Simulation summary

Q: What does r²SCAN give for CsK$_{2}$Cu$_{3}$As$_{2}$ (R-3m, no. 166)?
A: The r2SCAN gap without the coupling is 1.23 eV.

Task: estimate the r²SCAN result for Sb$_{2}$Se$_{3}$ (diantimony triselenide) (Fdd2, no. 43).
Answer: r2SCAN gap without the coupling 0.32 eV
When Sb2Se3 (orthorhombic, Pnma) is measured, the band gap is 1.2 eV.

Q: What does r²SCAN give for Cs$_{2}$Rb$_{4}$BiSb (P-6m2, no. 187)?
A: The r2SCAN gap without the coupling is 0.23 eV.

Task: estimate the r²SCAN result for C$_{3}$H$_{12}$Ga$_{2}$N$_{2}$Se$_{7}$ (P2$_{1}$, no. 4).
Answer: r2SCAN gap without the coupling 1.88 eV

Q: What does r²SCAN give for K$_{7}$NbP$_{4}$ (Pmn2$_{1}$, no. 31)?
A: The r2SCAN gap without the coupling is 1.73 eV.

Q: What does r²SCAN give for ScAsSe (Pnma, no. 62)?
A: The r2SCAN gap without the coupling is 0.19 eV.

Task: estimate the r²SCAN result for C7H7BrSe (Pna21).
Answer: r2SCAN gap without the coupling 3.23 eV

Task: estimate the r²SCAN result for KYNb6F18 (R3).
Answer: r2SCAN gap without the coupling 1.65 eV

Task: estimate the r²SCAN result for Rb$_{6}$AlAs$_{3}$ (P2$_{1}$/m, no. 11).
Answer: r2SCAN gap without the coupling 0.72 eV

Task: estimate the r²SCAN result for NbOF$_{3}$ (niobium oxide trifluoride) (P4$_{2}$/mnm, no. 136).
Answer: r2SCAN gap without the coupling 3.85 eV

Task: estimate the r²SCAN result for Na$_{3}$Sr$_{2}$PaO$_{6}$ (C2/m, no. 12).
Answer: r2SCAN gap without the coupling 3.87 eV

Task: estimate the r²SCAN result for MgBeTe$_{2}$ (P-4m2, no. 115).
Answer: r2SCAN gap without the coupling 2.61 eV

Task: estimate the r²SCAN result for FrRh$_{5}$S$_{8}$ (C2/m, no. 12).
Answer: r2SCAN gap without the coupling 0.63 eV

Task: estimate the r²SCAN result for SrSnSiS$_{4}$ (P2$_{1}$/m, no. 11).
Answer: r2SCAN gap without the coupling 2.31 eV

Q: What does r²SCAN give for Mg3Mo2O8(SeO3) (P-1)?
A: The r2SCAN gap without the coupling is 3.09 eV.

Q: What does r²SCAN give for LaHCl$_{2}$ (R3m, no. 160)?
A: The r2SCAN gap without the coupling is 4.67 eV.

Q: What does r²SCAN give for BaLaCuSe3 (Pnma)?
A: The r2SCAN gap without the coupling is 1.42 eV.

Task: estimate the r²SCAN result for GaAl2Te3 (C2/m).
Answer: r2SCAN gap without the coupling 1.59 eV

Q: What does r²SCAN give for Na$_{6}$O(PO$_{4}$)Cl (F-43m, no. 216)?
A: The r2SCAN gap without the coupling is 3.06 eV.

Q: What does r²SCAN give for In$_{2}$GaF$_{5}$ (P4/mmm, no. 123)?
A: The r2SCAN gap without the coupling is 3.09 eV.

Q: What does r²SCAN give for ordered BaTe$_{0.5}$S$_{0.5}$ (P4/mmm, no. 123)?
A: The r2SCAN gap without the coupling is 2.11 eV.

Task: estimate the r²SCAN result for (C6H8N4)I2 (C2/m).
Answer: r2SCAN gap without the coupling 3.05 eV

Q: What does r²SCAN give for LaAlH6 (R-3m)?
A: The r2SCAN gap without the coupling is 2.95 eV.

Q: What does r²SCAN give for RbNaLiSb (R3m, no. 160)?
A: The r2SCAN gap without the coupling is 0.52 eV.